{"formula": "gallium monoarsenide (GaAs)", "case": "S_As-V_Ga complex, charge 0, spin 1, about Cs symmetry, nucleus: As with 4 Ga at 2.45 to 2.48 Å, 4.09 Å from the atom with the most spin, mean of 2 alike", "xc": "DD-PBE0 on HSE06 geometries", "remark": "the ground state is unsure", "quadrupole coupling eQVzz/h of ⁷⁵As [MHz]": 14.0, "net spin on the atom (in its Voronoi cell) [electrons]": 0.046}